Calculated properties

CuLaSn (P63/mmc, hexagonal) by r2SCAN => D_calc 7.06 g/cc, decomposition energy (negative if stable) -50 meV atom⁻¹, cohesive energy 4.36 eV atom⁻¹, total density of states (TDOS) at EF 0.17 per eV per atom
CuGeNbTi5 (Pmm2, orthorhombic) by r2SCAN => D_calc 6.14 g/cc, cohesive energy 4.95 eV atom⁻¹, total density of states (TDOS) at EF 0.79 per eV per atom
BHO2 (Cc, monoclinic) by r2SCAN+rVV10 => D_calc 2.70 g/cc, decomposition energy (negative if stable) 47 meV atom⁻¹, cohesive energy 5.57 eV atom⁻¹ [measured: BHO2 (phase not stated): density 2.49 g/cm³]
PtSc2Tc (Fm-3m, cubic) by PBEsol => D_calc 9.64 g/cc, total density of states (TDOS) at EF 0.54 per eV per atom
LuSc3Sn3 (R3c, rhombohedral) by r2SCAN => D_calc 6.43 g/cc, decomposition energy (negative if stable) 38 meV atom⁻¹, cohesive energy 4.46 eV atom⁻¹, total density of states (TDOS) at EF 0.16 per eV per atom
Ni2P3Si (P21, monoclinic) by PBEsol => D_calc 4.94 g/cc, total density of states (TDOS) at EF 0.29 per eV per atom
GeNb2O10Sr3 (Cmcm, orthorhombic) by r2SCAN => D_calc 5.46 g/cc, decomposition energy (negative if stable) 33 meV atom⁻¹, cohesive energy 6.11 eV atom⁻¹
rock-salt LaTe (Fm-3m) by r2SCAN => D_calc 6.46 g/cc, decomposition energy (negative if stable) -105 meV atom⁻¹, cohesive energy 4.94 eV atom⁻¹, total density of states (TDOS) at EF 0.71 per eV per atom [measured: density 6.68 g/cm³ (cubic, theoretical density)]
HfN4Sr2Ti (P4mm, tetragonal) by r2SCAN => D_calc 6.11 g/cc, cohesive energy 5.83 eV atom⁻¹
PReS (Pmn21, orthorhombic) by vdW-DF3-opt2 => D_calc 9.05 g/cc, decomposition energy (negative if stable) 64 meV atom⁻¹, total density of states (TDOS) at EF 0.08 per eV per atom
LiP5Si2 (C2/m, monoclinic) by r2SCAN+rVV10 => D_calc 2.23 g/cc, cohesive energy 3.89 eV atom⁻¹
CaLa2S4 (Cc, monoclinic) by r2SCAN+rVV10 => D_calc 4.55 g/cc, cohesive energy 5.80 eV atom⁻¹ [measured: CaLa2S4 (I-43d): density 4.61 g/cm³]
Cu3Te3Y (R-3, rhombohedral) by r2SCAN+rVV10 => D_calc 6.72 g/cc, decomposition energy (negative if stable) 45 meV atom⁻¹, cohesive energy 4.06 eV atom⁻¹ [measured: Cu3Te3Y (trigonal, P-3): density 6.3 g/cm³ (X-ray)]
TmZn2 (Imma, orthorhombic) by r2SCAN => D_calc 8.80 g/cc, decomposition energy (negative if stable) -47 meV atom⁻¹, total density of states (TDOS) at EF 0.48 per eV per atom
In2LiMg2 (Cmcm, orthorhombic) by r2SCAN => D_calc 4.40 g/cc, decomposition energy (negative if stable) 15 meV atom⁻¹, cohesive energy 2.17 eV atom⁻¹, total density of states (TDOS) at EF 0.27 per eV per atom
AuGa2Mg6 (P-62m, hexagonal) by r2SCAN => D_calc 4.53 g/cc, decomposition energy (negative if stable) 6 meV atom⁻¹, cohesive energy 2.43 eV atom⁻¹, total density of states (TDOS) at EF 0.35 per eV per atom